DFT results

Y2Pt3AlGe4 [P-4m2], Si atom occupying a Ge lattice site (site 3 of 3), 1 out of 16
functional: r²SCAN+SOC
density of states within about 0.4 eV of the Fermi energy: 0.253 states/eV per atom

Sc8Se6Te5S [Pm]
functional: MACE-MPA-0+D3(BJ) (machine-learned potential)
V/N: 25.0 Å³/atom

GaAl3AsPSb2 [Cm]
functional: TM
remark: doubtful
electron effective mass: 0.31 m_0

Ca2Al2O5 [Ima2], Rh substituting for Ca, 1 in 8
functional: HISS
theoretical width of the largest electronic gap close to EF: 4.719 eV
theoretical E_gap (HOMO-LUMO): 4.719 eV
net magnetic moment of the simulation cell (spin only): 1 Bohr magnetons
maximum atom-resolved spin moment: 0.682 Bohr magnetons

BaRhCu2 [R3m], neutral Rh on the Cu site (site 2 of 2), supercell of 32 atoms
functional: HSE12
remark: doubtful: the average over energy may be far from the value at the Fermi level itself, and can even change the other way
density of states within about 0.4 eV of the Fermi energy: 0.339 states/eV per atom

CoNi2Cu2 [P-3m1]
functional: r²SCAN+rVV10
density of states within about 0.2 eV of the Fermi energy: 0.775 states/eV per atom
spin polarisation near the Fermi level: -62.15 %
maximum atom-resolved spin moment: 1.974 Bohr magnetons

V3Mo2 [R-3m], (11-20) surface, 4.2 Å slab
functional: DFT (LDA)
work function: 4.36 eV

Bi2Sb2STe5 [Cm]
functional: r²SCAN+D3(BJ)
theoretical minimum vertical band gap: 0.361 eV

Cu2HgSiS2Se2 [Fmm2]
functional: DFT (r2SCAN)
theoretical width of the largest electronic gap close to EF: 0.536 eV
theoretical E_gap (HOMO-LUMO): 0.536 eV

RhAu8 [I4/mmm]
functional: MACE-MPA-0 (machine-learned potential)
K0: 142 GPa

Ba2SrIn2As2P2 [Cm]
functional: MACE-MPA-0+D3(BJ) (machine-learned potential)
Hill shear modulus: 21.75 GPa
E_VRH: 55.98 GPa
max. Γ phonon freq. (computed cell): 282.2 cm^-1
mixing energy relative to Ba2SrIn2As4 and Ba2SrIn2P4 in the C2/m structure: 4.420 meV atom⁻¹
Voigt-Reuss-Hill Poisson ratio ν_VRH: 0.287
speed of sound (longitudinal, polycrystalline): 3.748 km s⁻¹

KNaAl2Si2 [P4mm], neutral Na vacancy defect, 48-atom simulation cell, with respect to the elemental phases
functional: DFT (r2SCAN)
E_f: 0.89 eV